Simulation summary

- Cu4Cd2Ge2SeSTe6 [Cm], -1.5% biaxial strain in the (001) plane: PET-MAD-S 1.6+D3(BJ) (machine-learned potential) volume 25.8 A^3/atom
- Cu₃In₄Sn [P4mm]: PET-OMat-S (machine-learned potential) volume 20.3 A^3/atom
- YTlSeTe [P-6m2]: HSE06 volume 31.9 A^3/atom
- ζ-V₄C₃: HSE12+SOC volume 9.4 A^3/atom